Compound & System & Theory & Remark & Binding energy (positive if bound) relative to 2 separate atoms of interstitial F 7.0 Å into the amorphous InGaZnO4 (Fermi level at the VBM of amorphous InGaZnO4) [eV] & Binding energy (positive if bound) relative to 2 separate atoms of interstitial F 7.0 Å into the amorphous InGaZnO4 (Fermi level at mid-gap of amorphous InGaZnO4) [eV] \\
\hline
O vacancy with added 2 F near the interface of amorphous SiO$_{2}$ on amorphous InGaZnO$_{4}$ (model 2) & a-InGaZnO$_{4}$ side of interface 1, d = 6.6 Å & hybrid DFT (HSE06) & one site in one model; a nearby site is lower; a lower state of another sort isn't counted; a lower structure may be missing; not checked against measurements & -2.30 & 3.86 \\